Computed values

* Cu1 F4 Rb2 [Cmce]: DFT-HSE06 largest sphere-integrated Cu moment magnitude 0.81 Bohr magnetons
* I6 Mn1 V1 [C2/m]: DFT-HSE06 largest sphere-integrated Mn moment magnitude 4.40 Bohr magnetons, largest sphere-integrated V moment magnitude 1.98 Bohr magnetons, largest sphere-integrated I moment magnitude 0.10 Bohr magnetons
* Ce4 Fe1 O10 [P2/c]: DFT-HSE06 largest sphere-integrated Fe moment magnitude 3.96 Bohr magnetons, largest sphere-integrated O moment magnitude 0.47 Bohr magnetons
* O14 P4 Tl1 V2 [P1̄]: DFT-HSE06 largest sphere-integrated V moment magnitude 1.55 Bohr magnetons
* F8 Hg2 Ra1 [I422]: DFT-HSE06 largest sphere-integrated Hg moment magnitude 0.35 Bohr magnetons, largest sphere-integrated F moment magnitude 0.17 Bohr magnetons
* Mg2 Mn1 O6 W1 [P2₁/c]: DFT-HSE06 largest sphere-integrated Mn moment magnitude 4.08 Bohr magnetons
* Ba3 Cr2 O9 Ta1 [Ama2]: DFT-HSE06 largest sphere-integrated Cr moment magnitude 2.11 Bohr magnetons, largest sphere-integrated O moment magnitude 0.16 Bohr magnetons
* manaksite (KNaMnSi₄O₁₀): DFT-HSE06 largest sphere-integrated Mn moment magnitude 4.17 Bohr magnetons
* NaFe2F6 [P42nm]: DFT-HSE06 largest sphere-integrated Fe moment magnitude 4.12 Bohr magnetons
* Ag7 F12 Pd1 [R3̄]: DFT-HSE06 largest sphere-integrated Ag moment magnitude 0.11 Bohr magnetons
* Am1 F6 Li1 Ni1 [P3̄1c]: DFT-HSE06 largest sphere-integrated Am moment magnitude 5.42 Bohr magnetons, largest sphere-integrated Ni moment magnitude 1.76 Bohr magnetons
* VSb(PO4)2 [P21/m]: DFT-HSE06 largest sphere-integrated V moment magnitude 1.55 Bohr magnetons
* Br6 K1 Mn1 V1 [C2/c]: DFT-HSE06 largest sphere-integrated Mn moment magnitude 4.55 Bohr magnetons, largest sphere-integrated V moment magnitude 1.85 Bohr magnetons
* Br6 Rb1 Tl2 V1 [R3̄]: DFT-HSE06 largest sphere-integrated V moment magnitude 1.84 Bohr magnetons
* Cl8 Cr1 Ga2 [C2/m]: DFT-HSE06 largest sphere-integrated Cr moment magnitude 3.48 Bohr magnetons
* CsUF6 [R-3]: DFT-HSE06 largest sphere-integrated U moment magnitude 0.86 Bohr magnetons
* F8 Hg1 Na2 Sr1 [P2/m]: DFT-HSE06 largest sphere-integrated Hg moment magnitude 0.54 Bohr magnetons, largest sphere-integrated F moment magnitude 0.25 Bohr magnetons
* Co1 F6 Pa1 [R3̄]: DFT-HSE06 largest sphere-integrated Co moment magnitude 2.66 Bohr magnetons, largest sphere-integrated Pa moment magnitude 0.81 Bohr magnetons
* Cs4 F12 Mn2 Pd1 [I4₁/amd]: DFT-HSE06 largest sphere-integrated Mn moment magnitude 3.24 Bohr magnetons
* Na6FeBr6Cl2 [Fm-3m]: DFT-HSE06 largest sphere-integrated Fe moment magnitude 3.67 Bohr magnetons
* Ba6 Co6 F1 O16 [Cm]: DFT-HSE06 largest sphere-integrated Co moment magnitude 2.79 Bohr magnetons, largest sphere-integrated O moment magnitude 0.24 Bohr magnetons
* Cl8 Li3 Mn1 Na3 [R3̄m]: DFT-HSE06 largest sphere-integrated Mn moment magnitude 4.51 Bohr magnetons
* Ca7 Mn7 O24 Sr1 Ti1 [R3m]: DFT-HSE06 largest sphere-integrated Mn moment magnitude 2.50 Bohr magnetons
* Ca1 Cl6 Rb1 U1 [P3̄1c]: DFT-HSE06 largest sphere-integrated U moment magnitude 2.72 Bohr magnetons
* Ag1 Mn1 O8 P2 [C2/m]: DFT-HSE06 largest sphere-integrated Mn moment magnitude 2.60 Bohr magnetons, largest sphere-integrated Ag moment magnitude 0.55 Bohr magnetons
* Eu2 O4 V1 [C2/m]: DFT-HSE06 largest sphere-integrated Eu moment magnitude 6.43 Bohr magnetons, largest sphere-integrated V moment magnitude 1.25 Bohr magnetons
* Cl4 F1 O2 U2 [Cmmm]: DFT-HSE06 largest sphere-integrated U moment magnitude 1.58 Bohr magnetons
* Fe1 Mg1 O4 Ti1 [P4₁]: DFT-HSE06 largest sphere-integrated Fe moment magnitude 3.44 Bohr magnetons
* Ca5AgCl12 [C2/m]: DFT-HSE06 largest sphere-integrated Ag moment magnitude 0.43 Bohr magnetons, largest sphere-integrated Cl moment magnitude 0.12 Bohr magnetons
* Cr1 O6 Pb1 Re1 [P312]: DFT-HSE06 largest sphere-integrated Cr moment magnitude 2.42 Bohr magnetons
* lead manganese tungstate [Fm3̄m]: DFT-HSE06 largest sphere-integrated Mn moment magnitude 4.20 Bohr magnetons
* Ba3 O9 Sc1 Ti2 [P3̄m1]: DFT-HSE06 largest sphere-integrated O moment magnitude 0.23 Bohr magnetons